Simulation summary

Crystal  Space group  System  Theory  Calculated energy gap [eV]  lab value
ordered LiCl0.5I0.5  I-42d  (001) plane strained biaxially by -3%  PBE0  6.31  -
Ag2ZnSiSSe3  Cm  (100) plane strained biaxially by -1.6%  DD-r2SCANH  1.91  -
AuPS2  Cm  -  r2SCAN+D3(BJ)  0.64  -
CaMgY4O8 (calcium magnesium yttrium oxide)  Amm2  -  r2SCANh+SOC  4.60  -
silicon carbide  Imm2  at a pressure of 10 GPa  GW (G0W0@HSE06)  1.39  SiC (6H, P63mc) at ambient pressure: band gap 3.02 eV (298 K)
Ba3SeTe2  P-3m1  -  DFT-r2SCAN  2.02  -
BaHfP2O8  C2/m  +0.75% strain applied along the [001] axis  DFT-HSE06  6.81  -
intermetallic YNi  Pm-3m  fixed YPt cell  WC  0.00  -